Simulation summary

Q: What does r²SCAN give for He at an interstitial site in TaMo4 [I4/mmm] (remark: in a cell of 20 atoms)?
A: The interstitial helium binding energy is -4.99 eV and the relaxation volume of one He interstitial is 6.3 Å³.

Q: What does r²SCAN give for He at an interstitial site in FeCo7 [Fm-3m]?
A: The interstitial helium binding energy is -4.75 eV, the relaxation volume of one He interstitial is 7.4 Å³ and the change in total magnetization of the cell upon insertion of one He atom is 0.24 μB.

Task: estimate the r²SCAN result for He at an interstitial site in Sc4SiS3 [I4/mmm].
Answer: interstitial helium binding energy -2.44 eV, relaxation volume of one He interstitial 9.6 Å³ and change in total magnetization of the cell upon insertion of one He atom 0.00 μB

Q: What does r²SCAN give for interstitial He in Hf2S3 [C2/m] (remark: in a cell of 20 atoms)?
A: The interstitial helium binding energy is -0.55 eV and the relaxation volume of one He interstitial is 4.4 Å³.

Task: estimate the r²SCAN result for He at an interstitial site in ordered TiGe0.5Si0.5 [P2_1/m].
Answer: interstitial helium binding energy -3.62 eV, relaxation volume of one He interstitial 7.8 Å³ and change in total magnetization of the cell upon insertion of one He atom 0.00 μB

Q: What does r²SCAN give for He at an interstitial site in ScHf5 [P-62m]?
A: The interstitial helium binding energy is -2.56 eV, the relaxation volume of one He interstitial is 7.4 Å³ and the change in total magnetization of the cell upon insertion of one He atom is 0.00 μB.

Task: estimate the r2SCAN+rVV10 result for He at an interstitial site in CuGeAsTe [R3m].
Answer: interstitial helium binding energy -0.67 eV, relaxation volume of one He interstitial 4.8 Å³ and change in total magnetization of the cell upon insertion of one He atom 0.00 μB

Q: What does r²SCAN give for interstitial He in NbNiSi [Pnma]?
A: The interstitial helium binding energy is -4.30 eV, the relaxation volume of one He interstitial is 6.4 Å³ and the change in total magnetization of the cell upon insertion of one He atom is 0.00 μB.

Task: estimate the r²SCAN result for He at an interstitial site in Ti5O2 [C2/c].
Answer: interstitial helium binding energy -2.87 eV, relaxation volume of one He interstitial 4.7 Å³ and change in total magnetization of the cell upon insertion of one He atom 0.00 μB

Q: What does r²SCAN give for He at an interstitial site in Sc2FeC2 [C2/m] (remark: in a cell of 20 atoms)?
A: The interstitial helium binding energy is -1.47 eV and the relaxation volume of one He interstitial is 5.1 Å³.

Task: estimate the r²SCAN result for He at an interstitial site in ordered Hf0.5Zr0.5N [R-3m].
Answer: interstitial helium binding energy -3.90 eV, relaxation volume of one He interstitial 5.4 Å³ and change in total magnetization of the cell upon insertion of one He atom 0.00 μB

Task: estimate the r²SCAN result for He at an interstitial site in SrNb8O14 [Pbam].
Answer: interstitial helium binding energy -1.19 eV, relaxation volume of one He interstitial 3.0 Å³ and change in total magnetization of the cell upon insertion of one He atom 0.00 μB